We ran PBEsol+DMFT on the CoMn$_5$(100) surface (Cmmm) (5.2 Å thick film) and found that its long-time d-shell moment in the paramagnet (maximum over sites) is 3.175 Bohr magnetons and its highest instantaneous on-site magnetic moment of the d electrons is 3.430 Bohr magnetons.
We ran SevenNet-0 (machine-learned potential) on AlIr$_2$Mg$_2$ (Immm) and found that its volume is 17.7 A^3/atom.
When the (010) surface of CdTe (Pbca) (4.6 Å film) is calculated with HISS+SOC, the computed minimum vertical band gap is 3.060 eV. Experimentally, bulk CdTe (F-43m) has a band gap of 1.44 eV (298 K).
We ran HSE06 on an antimony atom occupying a tellurium lattice site ($\mathrm{Sb_{Te}}$) (6-fold site) in La$_2$Te$_3$MoO$_{12}$ (Pnma) (1 out of 12) and found that its substitution energy E$_{sub}$ is 0.35 eV.
When a neutral strontium vacancy ($\mathrm{V_{Sr}}$) in cubic perovskite strontium ferrate(IV) (Pm$\bar{3}$m) (35-atom simulation cell) is calculated with PBEsol, the near-Fermi-level density of states (DOS, window half-width ≈ 0.4 eV) is 0.309 states/eV per atom, the spin polarization near E$_F$ is -22.06 %, the net spin magnetic moment per cell is 23.87 Bohr magnetons and the largest on-site spin moment is 2.678 Bohr magnetons.
We ran PET-MAD-S 1.6 (machine-learned potential) on Pd2Si5GeP4 (P1) and found that its bulk modulus K is 104 GPa.
We ran r2SCAN on Cr$_2$Ti$_3$HfSi$_4$ (Amm2) (remark: doubtful: the cell and its end members may not have kept one structure) and found that its ΔH$_{mix}$ relative to Hf$_2$CrSi$_2$ (P4/mbm) and Ti$_2$CrSi$_2$ (P4/mbm) is 10.84 meV per atom.
We ran PBEsol on the ordered Sn$_{0.5}$Ge$_{0.5}$(10$\bar{1}$1) surface (P6$_3$/mmc) (d$_{slab}$ = 10.9 Å, hydrogen termination) and found that its surface energy γ relative to the bulk crystal and gas-phase H$_2$ is 0.408 J/m².
When the Au$_4$Pd$_3$(010) surface (Immm) (3.9 Å thick film) is calculated with optB88-vdW, the work function φ is 5.57 eV.
When neutral silver on the copper site ($\mathrm{Ag_{Cu}}$) in CuAg$_2$FrSe$_2$ (C2/m) (24 atoms per supercell, pure elements as reference) is calculated with r²SCAN+D4, the defect formation energy is 0.05 eV.
We ran r2SCAN on the Sn$_2$Pd$_4$YMg(11$\bar{2}$0) surface (R$\bar{3}$m) (11.5 Å thick film) and found that its near-Fermi-level density of states (DOS, window half-width ≈ 0.2 eV) is 0.437 states/eV per atom.
We ran HSEsol on the LiSbS(100) surface (P2$_1$/m) (8.8 Å thick film) and found that its computed minimum vertical band gap is 1.114 eV.
When the (100) surface of Sr2CuO2ClBr (I4mm) (7.9 Å film) is calculated with HSE06, the near-Fermi-level density of states (DOS, window half-width ≈ 0.2 eV) is 0.229 states/eV per atom.
When the Al$_4$NiIrRu$_4$(110) surface (P4mm) (6.2 Å thick film) is calculated with r2SCAN, the near-Fermi-level density of states (DOS, window half-width ≈ 0.2 eV) is 0.997 states/eV per atom.
We ran PBEsol on a zirconium atom occupying a tantalum lattice site ($\mathrm{Zr_{Ta}}$) in TaMg$_2$N$_3$ (C2/m) (1 out of 6) and found that its substitution energy E$_{sub}$ is 0.67 eV.
When Zn$_6$MgO$_7$ (I$\bar{4}$m2) is calculated with r2SCAN, the computed maximum gap around the Fermi energy is 1.401 eV and the computed energy gap between occupied and unoccupied states is 1.401 eV.
When ZnLaGe (Cmcm) is calculated with PBEsol, the near-Fermi-level density of states (DOS, window half-width ≈ 0.4 eV) is 0.608 states/eV per atom, the G$_{VRH}$ is 57.73 GPa, the Hill-averaged Young's modulus is 139.5 GPa, the polycrystalline Poisson's ratio ν (Hill average) is 0.208, the aggregate compressional wave velocity V$_P$ is 4.778 km s⁻¹ and the polycrystalline shear wave velocity is 2.900 km s⁻¹.
When the (110) surface of MgRhSb (F-43m) (8.7 Å film) is calculated with r2SCAN, the mean nearest-neighbor separation is 2.596 Å, the height difference between the highest and lowest nuclei in the film is 6.568 Å and the smallest interatomic separation is 2.576 Å.
We ran MACE-MPA-0 (machine-learned potential) on CrTa$_8$ (I4/mmm) and found that its G$_{VRH}$ is 53.45 GPa, its Hill-averaged Young's modulus is 147.8 GPa, its C11 is 289.1 GPa, its C12 is 167.8 GPa, its C13 is 172.2 GPa and its C33 is 284.6 GPa.
When I substituting for S (site 3 of 3) in Cu3SbS4 (Pmn21) (1 in 16) is calculated with HISS, the near-Fermi-level density of states (DOS, window half-width ≈ 0.4 eV) is 0.123 states/eV per atom.
When YTiIr2Al (I-4m2) is calculated with r2SCAN, the a-axis length is 4.020 Å and the lattice parameter c is 11.39 Å.
When Ir3Rh3Ti2 (Pmmm) is calculated with PBEsol, the volume is 13.9 A^3/atom.
We ran PBEsol on neutral vanadium on the aluminum site in D03 AlV$_3$ (32-atom supercell, V-rich conditions) and found that its defect formation energy is -0.53 eV.
We ran vdW-DF3-opt1 on As substituting for Ge in PdNiGe (P4/nmm) (1 in 8) and found that its near-Fermi-level density of states (DOS, window half-width ≈ 0.4 eV) is 0.316 states/eV per atom.